{"formula": "calcium yttrium telluride (Ca3YTe4)", "sg": "No. 65", "xc": "r²SCAN+rVV10", "shear modulus of elasticity [GPa]": 30, "modulus of elasticity in tension [GPa]": 74}